Simulation summary

With LDA, we obtain for the point defect Ge_Ga in AlGaN2 in P3m1 (1 in 9) an energy of substitution of 2.77 eV.
With rev-vdW-DF2, we obtain for Ga substituting for Si in SrSi2 in P4132 (1 in 16) (remark: doubtful: it includes the strain energy of another functional's geometry) an energy of substitution of -0.34 eV.
Calculations on the point defect Bi_Sb in trisodium antimonide in Cmcm (under -1.2% of biaxial strain in the (11-20) plane, 1 in 8) with LDA (remark: doubtful: it includes the strain energy of another functional's geometry) yield an energy of substitution of 0.10 eV.
With PET-OMat-S (machine-learned potential), we obtain for the point defect In_Ge in Sc2Ge2Te5 in P-3m1 (1 in 8) (remark: doubtful: it includes the strain energy of another functional's geometry) an energy of substitution of -0.73 eV.